DFT results

We ran r²SCAN on Ba2VMoO6 (Fm-3m) and found that its plasmonic quality −ε1/ε2 at 555 nm is 0.00 and its reflectance at 555 nm is 3 %.